First-principles data

* HfZr₂TiTe₈ [P2/m], nanosheet, 2 layers: vdW-DF-C09 (remark: doubtful) work function 4.92 eV
* W2Al [P-3m1], (11-20) surface, 6.6 Å film: DFT (PBEsol) work function 4.89 eV